We ran DFT-HSE06 on PbCa2SrTe3Se [No. 6] and found that its calculated band-gap energy is 2.71 eV.